DFT (PBEsol) gives a neutral O vacancy (6-fold site) in Sr2ZrTiO6 (space group I4/m) (30-atom cell) a computed largest Eg near the Fermi energy of 2.321 eV and a computed energy gap between occupied and unoccupied states of 0.000 eV. PET-OMAD-S (machine-learned potential) gives the neutral vacancy in rhombohedral Sb (space group R-3m) (32-atom simulation cell, with respect to the elemental phases) an energy of formation of 1.27 eV. Measurements on Sb (rhombohedral, R-3m) find a vacancy formation energy of 1.4 eV. DFT (PBEsol) gives a Ni2Si(001) slab (space group Pnma) (thickness t = 7.0 Å) a mean nearest-neighbor separation of 2.280 Å, a height difference between the highest and lowest nuclei in the film of 5.836 Å and a minimum interatomic distance of 2.187 Å. r2SCAN meta-GGA predicts that α-Co (space group P63/mmc) has a total magnetic moment per atom of 1.70 μB/atom. Experimentally, it has a saturation moment per atom of 1.715 μB (hexagonal, near 0 K).